Simulation summary

## InGa2AlO6 in R3, neutral In-on-Al antisite, 40-atom cell, from the pure elements
TPSS results
remark: doubtful: it includes the strain energy of another functional's geometry
E_f: 4.56 eV